Simulation summary

VN (amorphous), spin polarization not included
functional: DFT-r2SCAN
remark: a learned potential made the glass
mean net atomic charge of N from Bader analysis: -1.55 e
mean net atomic charge of V from Bader analysis: 1.55 e

W39Si23N38 (amorphous), spin polarization not included
functional: DFT-r2SCAN
remark: a learned potential made the glass
mean net atomic charge of N from Bader analysis: -1.89 e
mean net atomic charge of Si from Bader analysis: 1.61 e
mean net atomic charge of W from Bader analysis: 0.91 e